r2SCAN+D4 run on triclinic Sb3O5F3 (P1, no. 1) finished: density = 5.11 g/cm³